Simulation summary

r2SCAN run on Ti₂Mn₃Si (space group #194) finished: shear elastic modulus = 105 GPa, modulus of elasticity in tension = 237 GPa
r2SCAN run on CrN (chromium mononitride) (space group #187) finished: shear elastic modulus = 192 GPa, modulus of elasticity in tension = 451 GPa; vs observed: CrN (B1-NaCl, Fm-3m): Young's modulus = 400 GPa
r2SCAN+U run on Na5MnOF5 (space group R3m) finished: shear elastic modulus = 25 GPa, modulus of elasticity in tension = 67 GPa
r2SCAN run on Mg₃MnNi₃Rh (space group #166) finished: shear elastic modulus = 57 GPa, modulus of elasticity in tension = 146 GPa